Task: estimate the r2SCAN + spin-orbit coupling result for TiNbMnFe in P4mm, #99.
Answer: orbital moments (spins along c, Fe) 0.022 μB

Task: estimate the r2SCAN + spin-orbit coupling result for RaRu2O6 in P-31m.
Answer: orbital moments (spins along c, Ru) -0.011 μB and orbital moments (spins along b, Ru) -0.016 μB

Q: What does r2SCAN + spin-orbit coupling give for Sc5CrRu6 in Immm?
A: The orbital moments (spins along b, Cr) is 0.003 μB and the orbital moments (spins along a, Cr) is 0.000 μB.

Task: estimate the r2SCAN + spin-orbit coupling result for Sc3CrRu4 in P4/mmm, #123.
Answer: orbital moments (spins along b, Cr) 0.006 μB and orbital moments (spins along a, Cr) 0.002 μB

Task: estimate the r2SCAN + spin-orbit coupling result for SrMg2CrH8 in P-3m1, #164.
Answer: orbital moments (spins along c, Cr) 0.013 μB and orbital moments (spins along a, Cr) -0.003 μB

Task: estimate the r2SCAN + spin-orbit coupling result for diiron silicide (Fe2Si) in Cmcm, #63.
Answer: orbital moments (spins along c, Si) -0.003 μB and orbital moments (spins along b, Si) -0.002 μB

Q: What does r2SCAN + spin-orbit coupling give for MnGaGe in I4/mmm, #139?
A: The orbital moments (spins along c, Mn) is 0.022 μB and the orbital moments (spins along a, Mn) is 0.015 μB.

Task: estimate the r2SCAN + spin-orbit coupling result for VNiRhPd in I-4m2.
Answer: orbital moments (spins along a, Rh) 0.047 μB and orbital moments (spins along a, Pd) 0.011 μB

Task: estimate the r2SCAN + spin-orbit coupling result for Fe2PdP in Cmcm.
Answer: orbital moments (spins along [1 −3 0], Fe) 0.053 μB, orbital moments (spins along [1 −3 0], Pd) 0.003 μB and orbital moments (spins along c, Fe) 0.041 μB

Task: estimate the r2SCAN + spin-orbit coupling result for CoPt6Ge in Fmmm.
Answer: orbital moments (spins along b, Co) 0.075 μB and orbital moments (spins along c, Co) 0.030 μB

Q: What does r2SCAN + spin-orbit coupling give for MnPd3Cu2 in P-3m1, #164?
A: The orbital moments (spins along c, Mn) is 0.013 μB and the orbital moments (spins along a, Mn) is 0.015 μB.

Q: What does r2SCAN + spin-orbit coupling give for V2MoMnB4 in Pmm2?
A: The orbital moments (spins along a, Mn) is 0.016 μB and the orbital moments (spins along c, Mn) is 0.010 μB.

Task: estimate the r2SCAN + spin-orbit coupling result for barium monoferrite (BaFe2O4) in P6_322, #182.
Answer: orbital moments (spins along c, Fe) 0.015 μB and orbital moments (spins along a, Fe) 0.016 μB

Q: What does r2SCAN + spin-orbit coupling give for RuRhPt4 in P4/mmm, #123?
A: The orbital moments (spins along c, Rh) is 0.047 μB and the orbital moments (spins along a, Rh) is 0.042 μB.

Q: What does r2SCAN + spin-orbit coupling give for ZrCo8Zn3 in P3m1, #156?
A: The orbital moments (spins along c, Zr) is -0.019 μB and the orbital moments (spins along a, Zr) is -0.017 μB.

Task: estimate the r2SCAN + spin-orbit coupling result for Ag3MnO4 in C2/c, #15.
Answer: orbital moments (spins along [1 0 0.17], Mn) -0.026 μB and orbital moments (spins along b, Mn) -0.019 μB